1. a single Zn adatom on bare cubic TaN(100), distorted, unreacted with the surface: PBEsol (remark: the same calculation in r2SCAN+rVV10 missed its lab check; a soft, vacancy-free slab, unlike the real crystal) atomic binding energy to the surface, referenced to the atom in vacuum (positive if bound) 0.69 eV
2. a single Pd adatom on Ag(111), unreacted with the surface: RPBE (remark: the same calculation in r2SCAN+rVV10 missed its lab check) atomic binding energy to the surface, referenced to the atom in vacuum (positive if bound) 2.07 eV
3. single Ag adatom on hydroxylated monoclinic HfO2(-111), with 2.3 terminal OH and 2.3 bridging OH per nm², unreacted with the surface: HSE06+D3(BJ)//r2SCAN+rVV10 (remark: the same calculation in r2SCAN+rVV10 missed its lab check) atomic binding energy to the surface, referenced to the atom in vacuum (positive if bound) 0.73 eV